Crystal & Space group & Method & Total magnetic moment per atom [μB per atom] \\
\hline
Fe2Pt & I4/mmm & DFT (r2SCAN) & 2.14 \\
Sc2Be2C2S & R-3m & DFT (r2SCAN) & 0.00 \\
Li2CdGe & P4/nmm & DFT (r2SCAN) & 0.00 \\
In3O4 & C2/c & DFT (r2SCAN) & 0.00 \\
SrY2Se4 & P2/c & DFT (r2SCAN) & 0.00 \\
ZnCo3MnFe6GeO16 & Cm & r2SCAN+U & 0.79 \\
KCuS & Cmcm & r2SCAN+rVV10 & 0.00 \\
TaReB & Ima2 & DFT (r2SCAN) & 0.00 \\
manganese tetrafluoride & Cmce & r2SCAN+U & 0.00 \\
Sc2TiSi & P4_2/n & DFT (r2SCAN) & 0.00 \\
SrTiNb2N5 & Cmcm & r2SCAN+rVV10 & 0.00 \\
WBO4 & Amm2 & r2SCAN+U & 0.00 \\
CuHfSnO5 & P1 & r2SCAN+rVV10 & 0.00 \\
MgTiNi2 & Fm-3m & DFT (r2SCAN) & 0.00 \\
SrYSnSb3 & R-3m & DFT (r2SCAN) & 0.00 \\
rubidium lead trichloride & R3m & r2SCAN+rVV10 & 0.00 \\